Calculated properties

r2SCAN+rVV10 run on ScSbS₃ in P2₁/m finished: sliding energy barrier = 1.37 meV Å⁻², interlayer sliding barrier (at the harder gap if there are two) = 1.37 meV Å⁻²